Calculated properties

Within the Bethe-Salpeter equation for an X-ray absorption spectrum (on r2SCAN's bands), PF₃ (P2₁3, No. 198) is found to have a cross-section at the first peak of the P K edge by the Bethe-Salpeter equation of 1.24 Mb.